- Cl6MnTlV (C2, #5): r2SCAN+U+rVV10 calculated band gap 1.13 eV
- Ce2RbSe3 (P63/mmc, #194): r2SCAN+rVV10 calculated band gap 0.00 eV
- AuK3O2 (P42/mnm, #136): HSE06 hybrid DFT calculated band gap 3.56 eV
- F7O5V4 (P1, #1): r2SCAN+U calculated band gap 1.52 eV